Calculated properties

According to r²SCAN, a neutral As-on-Al antisite (site 1 of 2) in Ga2Al2As3Sb (space group P3m1) (32-atom cell, from the pure elements) has an E_f of 2.42 eV. At the r²SCAN level, an iodine atom occupying a sulfur lattice site (I_S) (site 2 of 3) in a sheet of MoS3SeV (x_I = 5.56%) shows a DOS within ~0.4 eV of EF of 0.463 states/eV per atom. At the r²SCAN level, the (010) surface plane of Cr5Fe3 (space group Cmmm) (7.9 Å slab) (remark: doubtful) shows a mean nearest-neighbour distance of 2.434 Å, a vertical distance between the film's topmost and bottommost nuclei of 6.574 Å and a shortest interatomic contact of 2.344 Å. At the PBEsol level, the (010) surface of Ni2GaP (space group P21/c) (8.4 Å film) shows an E_surf of 1.53 J/m^2. According to r²SCAN, a neutral W-on-Hf antisite in HfWZn4 (space group F-43m) (24-atom cell, from the pure elements) has an E_f of 1.09 eV. According to r²SCAN, a manganese atom occupying a chromium lattice site (Mn_Cr) in AuCrF6 (space group R-3) (1 in every 4 substituted) has a cell length a of 5.002 Å, a lattice constant c of 14.00 Å, an average bond length at the dopant site (6 nearest neighbors) of 1.819 Å and a change in cell volume per atom of 1.059 %. According to r²SCAN, a slab cut parallel to the (001) plane of Au2Zn4Zr3 (thickness ≈ 14 Å, indexed as {10-11} in the underlying hexagonal cell, Hg substituted for the outermost Zn) has a work function of 4.35 eV. At the r²SCAN+D3(BJ) level, a 2D form of Hf3PtS8 (space group P2/m) (2 ML) shows a VBM depth below vacuum of 6.52 eV. According to HSE06, the (100) surface plane of HKS (space group Cmcm) (4.6 Å slab) has a vertical distance between the film's topmost and bottommost nuclei of 4.403 Å and a shortest interatomic contact of 1.336 Å. At the AM05 level, a slab cut parallel to the (100) plane of AgCuW (≈11 Å thick, Ag → Ni substitution at the outermost Ag sites) shows a DOS within ~0.2 eV of EF of 0.653 states/eV per atom. At the r²SCAN level, the neutral gold vacancy (V_Au) in Al3AuPt2Zr3 (space group P31m) (cell size N_atoms = 54) shows a DOS within ~0.4 eV of EF of 0.526 states/eV per atom. According to r²SCAN, a (110) film of Fe5WSi4 (about 8 Å thick (on the ordered crystal's own axes), with Co for the outermost Fe) has a computed bandgap of 0.00 eV. According to r²SCAN, the (110) surface plane of Ga2LaY (space group P4/mmm) (10.2 Å slab) has a mean nearest-neighbour distance of 3.101 Å, a vertical distance between the film's topmost and bottommost nuclei of 8.060 Å and a shortest interatomic contact of 3.030 Å. At the PBEsol level, BaSr3Hf2Se8 (space group Pm) (remark: doubtful: the cell and its end members may not have kept one structure) shows an energy of mixing ΔE_mix (reference states: Ba2HfSe4 and Sr2HfSe4, both in space group P21/m) of 8.962 meV atom⁻¹. According to PBEsol, the (010) surface plane of marcasite-type OsTe2 (6.4 Å slab) has a VBM depth below vacuum of 4.81 eV. According to HSE06, neutral iridium on the yttrium site (Ir_Y) in IrNiY2 (space group P4/mmm) (cell size N_atoms = 32) has a DOS within ~0.4 eV of EF of 0.476 states/eV per atom. At the WC level, a zirconium atom occupying an indium lattice site (Zr_In) in Ni3Sn-type InTi3 (x_Zr = 25%) shows a DOS within ~0.4 eV of EF of 1.292 states/eV per atom. According to LDA, the neutral molybdenum vacancy (V_Mo) (next to 3 Se and 3 Te) in a sheet of Mo2Se4Te2Zr (cell size N_atoms = 27) has a DOS within ~0.4 eV of EF of 0.452 states/eV per atom. At the PBEsol level, the (110) surface of CdTe (space group P42/mnm) (8.4 Å film) shows an E_surf of 0.82 J/m^2. According to LDA, Sn substituting for Bi in a sheet of CuZnBi (1 in 8) (remark: doubtful: it includes the strain energy of another functional's geometry) has a substitutional energy of 0.17 eV. At the HSE06 level, the (110) surface plane of BiInPt2Ti2 (space group I-42d) (6.6 Å slab) shows a work function of 4.19 eV. According to r²SCAN, MgSc2N (space group P63/mmc) has a volume of 17.8 Å^3/atom. At the rVV10 level, a 2D form of GeRhTe3 (space group R-3) (3 ML) shows an electron affinity (EA) of 4.78 eV. At the r²SCAN level, CoFe5 (space group P-3m1) shows a formation energy per atom of -0.09 eV per atom.